First-principles data

With HLE16, we obtain for a (11-20)-oriented trigonal CsRbZn2P2 surface [P-3m1, #164] (4.1 Å film) a conduction band minimum below the vacuum level of 1.5 eV.
Calculations on a (110)-oriented tetragonal BaCuBi surface [I41md, #109] (5.0 Å film) with HSE06 yield a conduction band minimum below the vacuum level of 3.1 eV.
Calculations on a (110)-oriented cubic BaSrAgBi surface [F-43m, #216] (11.5 Å film) with r2SCAN yield a conduction band minimum below the vacuum level of 2.7 eV.
Calculations on a (100)-oriented orthorhombic Ba2HgSb2 surface [Cmc21, #36] (4.9 Å film) with HSEsol yield a conduction band minimum below the vacuum level of 1.5 eV.
With LDA, we obtain for the (001) surface of Tl2ZrBr6 [C2/m] (12.2 Å film) a conduction band minimum below the vacuum level of 4.2 eV.
Calculations on a (001)-oriented triclinic ZnVO3 surface [P-1, #2] (19.9 Å film) with HSE06 yield a conduction band minimum below the vacuum level of 3.7 eV.
With r2SCAN+D3(BJ)-ATM, we obtain for a (110)-oriented orthorhombic SrScAgSSe2 surface [Cmcm, #63] (11.5 Å film) a conduction band minimum below the vacuum level of 3.4 eV.
Calculations on a (100)-oriented orthorhombic CaPtH4 surface [Immm, #71] (9.6 Å film) with HSE06 yield a conduction band minimum below the vacuum level of 3.3 eV.
Calculations on the (100) face of orthorhombic KCuO2 (potassium cuprate(III)) [Cmcm, #63] (6.7 Å film) with HSEsol yield a conduction band minimum below the vacuum level of 3.0 eV.
Calculations on the (110) face of tetragonal NaGaO2 (sodium gallate) [I-42d, #122] (5.5 Å film) with SCAN yield a conduction band minimum below the vacuum level of 2.9 eV.
With r2SCAN, we obtain for the (001) surface of YTaN2O [Pnma] (11.0 Å film) a conduction band minimum below the vacuum level of 2.9 eV.
With HSE06, we obtain for a (010)-oriented monoclinic CsTlTeSe2 surface [C2/m, #12] (10.7 Å film) a conduction band minimum below the vacuum level of 2.7 eV.
With PBEsol, we obtain for a (010)-oriented monoclinic Ag2HgGeS3Se surface [Cm, #8] (4.0 Å film) a conduction band minimum below the vacuum level of 4.1 eV.
With rVV10, we obtain for a freestanding sheet of rhombohedral MnC2O6 [R-3, #148] (1 layer) a conduction band minimum below the vacuum level of 6.2 eV.
With r2SCAN+rVV10, we obtain for a freestanding sheet of orthorhombic Zr2SSe3 [Pmn21, #31] (1 layer) a conduction band minimum below the vacuum level of 5.2 eV.
With HSE06, we obtain for a (11-20)-oriented rhombohedral BaSrSeTe surface [R3m, #160] (4.6 Å film) a conduction band minimum below the vacuum level of 1.9 eV.